[r2SCAN's bands fitted to HSE06's (with spin-orbit coupling)] IrSbTe [P2_13, no. 198], temperature: 600, bands: hse06, carriers: holes, doping: 19: band gap used in the calculation (HSE06 with spin-orbit coupling) = 1.22 eV
[DFT (PBEsol)] Al3Se4 [P-43m, no. 215]: net spin moment = 0.00 μ_B/atom
[r2SCAN meta-GGA] Ag2ZnSnS4 [I-4]: net spin moment = 0.00 μ_B/atom
[r2SCAN meta-GGA] sinhalite (MgAlO4B): ε(0) = 8.4
[r2SCAN+rVV10] NbLaGe3 [P6_3/mmc, no. 194]: bandwidth of hyperbolic dispersion = 0.00 eV, chroma C* = 2, L* = 76, red–green coordinate a* = 1, color coordinate b* = -1, lowest principal plasma energy = 3.07 eV
[r2SCAN meta-GGA] Fe5Co6Si [Immm]: formation energy per atom = -0.27 eV per atom
[HSE06 hybrid DFT] SnLi2N2 [P-3m1, no. 164]: net spin moment = 0.00 μ_B/atom
[r2SCAN, quasi-harmonic to first order] Co4Ni7Cu [P-3m1]: mean linear thermal expansion coefficient at room temperature from r2SCAN = 11.8 ppm/K, average linear thermal expansion coefficient from 300 to 1000 K calculated with r2SCAN = 12.6 ppm/K, Grüneisen γ (300 K, r²SCAN) = 2.02, thermal pressure coefficient αK_T at room temperature calculated with r²SCAN = 7.43 MPa/K
[Boltzmann equation in r2SCAN+U] KTiHP2O8 [Pc, no. 7], temperature: 300: average lattice thermal conductivity at room temperature (r2SCAN+U) = 1.08 W/(m·K), κ_lat along the lowest-conductivity axis (T = 300 K, BTE, r²SCAN+U) = 0.70 W/(m·K), r2SCAN+U Boltzmann-transport phonon thermal conductivity anisotropy factor (highest/lowest direction) at room temperature = 2.32, mean phonon Γ/ω at room temperature (r2SCAN+U BTE) = 6.90 %, wave-like tunneling fraction of the lattice thermal conductivity at room temperature from the Boltzmann transport equation with r2SCAN+U = 52.00 %
[r2SCAN, from the Fermi surface] ZrRu6P4 [P-6m2]: average plasma frequency = 2.87 eV
[Boltzmann equation in r2SCAN] Mg2BaO3 [Immm, no. 71]: off-diagonal share of the lattice thermal conductivity at room temperature from r2SCAN Boltzmann transport = 4.06 %, lattice thermal conductivity anisotropy ratio κ_max/κ_min at room temperature (BTE, r2SCAN) = 1.41, lattice thermal conductivity along the least conductive direction at room temperature (r2SCAN) = 7.90 W/(m·K), average phonon linewidth-to-frequency ratio at room temperature from the Boltzmann transport equation with r2SCAN = 1.84 %, average lattice thermal conductivity at room temperature from the Boltzmann transport equation with r2SCAN = 9.53 W/(m·K)
[r2SCAN meta-GGA] CuNa2O2 [Cmc2_1, no. 36]: formation energy per atom = -1.23 eV per atom
[r2SCAN meta-GGA] tetragonal Mn2B [I4/mcm], (312) surface: vacuum work function = 4.43 eV
[r2SCAN meta-GGA] Nb3InO9 [Pmc2_1, no. 26], (001)-oriented surface (remark: may be polar): surface energy per unit area = 0.87 J/m^2
[r2SCAN meta-GGA] gupeiite (Fe3Si): net spin moment = 1.64 μ_B/atom [measured: saturation moment per atom 1.2 μB (DO3, extrapolated to 0 K)]
[AMSET without the carriers' screening of phonons (r2SCAN's bands fitted to HSE06's, with spin-orbit coupling)] AlGaAsP [R3m, no. 160], temperature: 600, bands: hse06, carriers: holes, doping: 19: hole mobility at 600 K (AMSET) = 83 cm²/Vs, hole mobility μh at 600 K along the second-highest-mobility axis (AMSET) = 113 cm²/Vs, POP share of the total hole scattering rate at 600 K (pure crystal) = 88 %, polar optical phonon scattering rate of holes in the pure crystal at 600 K = 40.0 per ps, hole drift mobility μ computed using AMSET at a carrier density of 10¹⁹ cm⁻³ and 600 K = 49 cm²/Vs, electrical conductivity σ computed with AMSET for 10¹⁹ cm⁻³ hole doping at 600 K = 79 S/cm